Calculated properties

formula, space group, system, method, remark, result
intermetallic Ca₅Zn₃, Fmmm, "substitutional gallium on the zinc site (site 2 of 3), 1/12 substitution", HSE06, -, density of states within about 0.4 eV of the Fermi level 0.674 states/eV per atom
Mg2Th, Fd-3m, "La substituting for Th, 1 in 8", TM, -, density of states within about 0.4 eV of the Fermi level 0.973 states/eV per atom
intermetallic YCu₂Ga₂, P4/nmm, "neutral gallium on the copper site (4-fold site), cell size N_atoms = 30", r2SCAN, -, density of states within about 0.4 eV of the Fermi level 0.393 states/eV per atom
Y4Pd3Ge, Pmm2, -, r2SCAN+D3(BJ), -, density of states within about 0.4 eV of the Fermi level 0.646 states/eV per atom
Ti7GaN2, Fm-3m, "P substituting for N, 1 in 8", r2SCAN, "doubtful: the average over energy may be far from the value at the Fermi level itself, and can even change the other way", density of states within about 0.4 eV of the Fermi level 0.836 states/eV per atom
niobium sulfide Nb₃S₄, P6₃/m, "substitutional nitrogen on the sulfur site (6-fold site), 1/16 substitution", r2SCAN+D3(BJ)-ATM, -, density of states within about 0.4 eV of the Fermi level 0.398 states/eV per atom
Hf2AlGe4, P-4m2, "Zr substituting for Hf, 1 in 8", rev-vdW-DF2, -, density of states within about 0.4 eV of the Fermi level 0.271 states/eV per atom
TaMoS2Se2, P3m1, "I substituting for Se (site 1 of 4), 1 in 12", r2SCAN, -, density of states within about 0.4 eV of the Fermi level 0.441 states/eV per atom
intermetallic TiMo₆Co, C2/m, "neutral titanium on the molybdenum site (next to 2 Co, 10 Mo and 2 Ti), cell size N_atoms = 24", HSE06, -, density of states within about 0.4 eV of the Fermi level 0.560 states/eV per atom; spin polarisation near the Fermi level 12.86 %; net spin moment of the cell 6.588 μB; largest spin moment on one atom 2.121 μB
VCuGa2, P4/mmm, "neutral V-on-Cu antisite, 32-atom cell", WC, -, density of states within about 0.4 eV of the Fermi level 0.519 states/eV per atom
magnesium copper tin sulfide MgCuSnS₄, Imma, "substitutional zinc on the magnesium site, 1/4 substitution", r2SCAN, -, density of states within about 0.4 eV of the Fermi level 0.635 states/eV per atom
intermetallic Ti₂V₄Pd₃, Fmm2, -, PBEsol, -, density of states within about 0.4 eV of the Fermi level 1.380 states/eV per atom; energy of mixing from Ti2Pd and V2Pd in the I4/mmm structure 19.91 meV/atom
intermetallic Au₆Ag₅Cu, Immm, -, r2SCAN+rVV10, -, density of states within about 0.4 eV of the Fermi level 0.255 states/eV per atom
La2Sb, P4/nmm, -, mTASK, "doubtful: the run may have ended in a false, metastable or unconverged electronic or spin state", density of states within about 0.4 eV of the Fermi level 0.792 states/eV per atom
intermetallic CrMn₂Ni, Fm3̄m, -, PBEsol, doubtful, density of states within about 0.4 eV of the Fermi level 1.101 states/eV per atom; spin polarisation near the Fermi level -38.63 %; largest spin moment on one atom 2.394 μB
TiCo2P2, P-3m1, "Fe substituting for Co, 25% Fe", WC, -, density of states within about 0.4 eV of the Fermi level 0.799 states/eV per atom
strontium niobium titanium oxide Sr₃NbTi₂O₉, P3̄m1, "neutral oxygen vacancy defect (next to 2 Ti), cell size N_atoms = 30", PBEsol, -, density of states within about 0.4 eV of the Fermi level 0.310 states/eV per atom
yttrium zirconium nitride YZrN₂, R3̄m, "substitutional titanium on the zirconium site, 1/7 substitution", HSE06, -, density of states within about 0.4 eV of the Fermi level 0.197 states/eV per atom
CaCu2Al2, I4/mmm, "neutral Al vacancy (4-fold site), 30-atom cell", HSE06, -, density of states within about 0.4 eV of the Fermi level 0.402 states/eV per atom
Rh3Sn, P63/mmc, "neutral Sn-on-Rh antisite, 24-atom cell", PBEsol, -, density of states within about 0.4 eV of the Fermi level 0.804 states/eV per atom
ordered Ta₅Ge₂.₅Si₀.₅, F222, "neutral germanium vacancy defect (10-fold site), cell size N_atoms = 32", r2SCAN, -, density of states within about 0.4 eV of the Fermi level 0.324 states/eV per atom
B2 TiRu, -, "substitutional nickel on the ruthenium site, 1/16 substitution", PBEsol, -, density of states within about 0.4 eV of the Fermi level 0.411 states/eV per atom
intermetallic Pd₅Al₃, Pbam, "substitutional tin on the palladium site (next to 6 Al and 7 Pd), 1/20 substitution", r2SCAN, -, density of states within about 0.4 eV of the Fermi level 0.325 states/eV per atom
HfPo, P63/mmc, "(11-20) surface, 9.3 Å film", OFR2, -, density of states within about 0.4 eV of the Fermi level 0.631 states/eV per atom
intermetallic ZrFeNi₄, F4̄3m, "substitutional copper on the nickel site, 1/16 substitution", PBEsol, -, density of states within about 0.4 eV of the Fermi level 1.107 states/eV per atom; spin polarisation near the Fermi level -58.52 %; net spin moment of the cell 14.38 μB; largest spin moment on one atom 2.796 μB
As2 Nb3 P1, Imm2, "neutral arsenic on the phosphorus site, cell size N_atoms = 36", r2SCAN+SOC, -, density of states within about 0.4 eV of the Fermi level 0.240 states/eV per atom
C15 ThOs₂, -, "substitutional iron on the osmium site, 1/16 substitution", HSE06, -, density of states within about 0.4 eV of the Fermi level 0.669 states/eV per atom; spin polarisation near the Fermi level -9.45 %; net spin moment of the cell 1.612 μB; largest spin moment on one atom 3.238 μB
α-Bi, -, "substitutional potassium, 1/32 substitution", HISS, -, density of states within about 0.4 eV of the Fermi level 0.244 states/eV per atom
potassium strontium niobium oxide KSrNb₂O₆, Cmmm, "substitutional selenium on the oxygen site (site 2 of 2), 1/18 substitution", HSE06, -, density of states within about 0.4 eV of the Fermi level 0.168 states/eV per atom
Ge2 Sc2 Te5, R3m, "neutral germanium self-interstitial, cell size N_atoms = 36", OFR2, -, density of states within about 0.4 eV of the Fermi level 0.240 states/eV per atom
Se5 Sn5 Te1, P1̄, "substitutional sulfur on the selenium site (site 1 of 3), 1/15 substitution", LDA, -, density of states within about 0.4 eV of the Fermi level 0.418 states/eV per atom
magnesium lanthanum antimonide Mg₈LaSb₆, R3̄, -, PBEsol, -, density of states within about 0.4 eV of the Fermi level 0.217 states/eV per atom